First-principles data

[HSE] KScPuBr6 (P-31c): computed E_g = 0.98 eV
[HSE] NdGeBO5 (P2_1/c) (remark: 4f levels left out): computed E_g = 6.15 eV
[r2SCAN+rVV10] K2RuBr4Cl2 (C2/m): computed E_g = 0.41 eV
[HSE] strontium metaborate (SrB2O4) (Cc): computed E_g = 7.48 eV